| compound | space group | system | functional | remark | result | lab value |
|---|---|---|---|---|---|---|
| Sc₆Zr₂C₆NH | Fm3̄m | spin-orbit: if heavy | isotropic Eliashberg theory in r2SCAN | - | superconducting critical temperature Tc (isotropic Migdal–Eliashberg, r2SCAN, with any spin–orbit coupling correction) 4.5 K | - |
| Ba₂SrC₆F₅ (0001) | P3m1 | - | r2SCAN meta-GGA | - | γ_surf 0.1 J/m² | - |
| TiSnF₆ (001) | P1 | - | r2SCAN meta-GGA | may be polar | γ_surf 0.3 J/m² | - |
| Tb4Ga2O9 | P21/c | (101) surface | r2SCAN meta-GGA | 4f levels left out | ionization potential (IP) 6.1 eV | - |
| ferroelectric LiNbO₃ | - | - | r2SCAN meta-GGA | - | incompressibility 117 GPa | bulk modulus = 112 GPa |
| PbSnS2 | R3m | - | r2SCAN meta-GGA | - | volume per atom 26 Å3/atom | - |
| ZnGa2GeN4 | Pmn21 | - | r2SCAN+rVV10 | - | volume per atom 11 Å3/atom | - |
| CuAl₃ | P4/mmm | - | r2SCAN with the coupling to phonons | - | Sommerfeld constant γ from r2SCAN 3.56 mJ/(mol K²) | - |
| Ba16NiZn2Si29 | Pmm2 | - | DFT (PBEsol) | - | density ρ 4.56 g/cm^3; decomposition energy ΔEd (compound minus competing phases) 25 meV/atom; electronic density of states at the Fermi level N(EF) 0.49 per eV per atom | - |
| BaPbAl₄O₈ | Ama2 | - | r2SCAN meta-GGA | - | magnetic moment per atom 0.0 μB per atom | - |
| Zn₅O₄F₂ | Amm2 | - | r2SCAN meta-GGA | - | density ρ 4.87 g/cm^3; decomposition energy ΔEd (compound minus competing phases) 132 meV/atom; atomization energy per atom 3.63 eV atom⁻¹ | - |
| PdBi (213̄0) | P6₃/mmc | - | r2SCAN meta-GGA | - | work function Φ 4.3 eV | - |